DFT results

| Compound | Space group | Functional | Remark | Mixing energy relative to CsK4H5 and CsNa4H5 in the C2/m structure [meV atom⁻¹] |
|---|---|---|---|---|
| Na3KCsH5 | Cm, #8 | PBEsol | doubtful: the cell and its end members may not have kept one structure | 16.88 |